Within DFT-r2SCAN, alpha-cristobalite-like CO2(100) surface (slab thickness = 4.0 Å) is found to have an average nearest-neighbour interatomic distance of 1.243 Å, a vertical distance between the film's topmost and bottommost nuclei of 4.763 Å and a shortest interatomic distance d_min of 1.185 Å.
Within DFT-PBEsol, a (010) slab of Ag2CuSn intermetallic in Pm (slab thickness = 6.9 Å) is found to have an average nearest-neighbour interatomic distance of 2.735 Å, a vertical distance between the film's topmost and bottommost nuclei of 4.914 Å and a shortest interatomic distance d_min of 2.629 Å.
A (11-20) slab of IrPtAu2 intermetallic in P-6m2 (slab thickness = 6.9 Å) was studied in DFT (LDA), where its average nearest-neighbour interatomic distance equals 2.599 Å, its vertical distance between the film's topmost and bottommost nuclei equals 5.630 Å and its shortest interatomic distance d_min equals 2.449 Å.
A (110) slab of Al2Ru intermetallic in Fm-3m (slab thickness = 6.1 Å) was studied in DFT (LDA), where its average nearest-neighbour interatomic distance equals 2.449 Å, its vertical distance between the film's topmost and bottommost nuclei equals 4.175 Å and its shortest interatomic distance d_min equals 2.428 Å.
Within DFT-PBEsol, a (010) slab of sinoite (Si2N2O) (slab thickness = 8.3 Å) is found to have an average nearest-neighbour interatomic distance of 1.648 Å, a vertical distance between the film's topmost and bottommost nuclei of 6.962 Å and a shortest interatomic distance d_min of 1.608 Å.
A free-standing 2D crystal of ordered AlTe0.5Se0.5 in R3m (number of layers: 3) was studied in PBE+D3(BJ), where its average nearest-neighbour interatomic distance equals 2.549 Å, its distance between the outermost atomic planes equals 21.67 Å and its average interlayer spacing equals 8.326 Å.
A free-standing 2D crystal of GeSb2STe3 in R3m (1 ML) was studied in rev-vdW-DF2, where its average nearest-neighbour interatomic distance equals 2.889 Å, its distance between the outermost atomic planes equals 10.63 Å and its unit cell dimension a equals 4.158 Å.
A free-standing 2D crystal of BiSbSe2Te in R3m (number of layers: 3) was studied in PBE+D3(BJ), where its average nearest-neighbour interatomic distance equals 2.904 Å, its distance between the outermost atomic planes equals 26.47 Å and its average interlayer spacing equals 9.624 Å.